Within HSE06 hybrid DFT, YNb3O6 in P6322 is found to have a mean atomic volume of 12.6 Å^3/atom.
Within r2SCAN+rVV10, RuOs3Ge4 in R3 is found to have a mean atomic volume of 14.5 Å^3/atom.
CaGd2ThAs4 in P2/c was studied in r2SCAN+rVV10, where its mean atomic volume equals 26.2 Å^3/atom.
Within DFT (PBEsol), SnC2Sb3 in P3m1 is found to have a mean atomic volume of 24.0 Å^3/atom.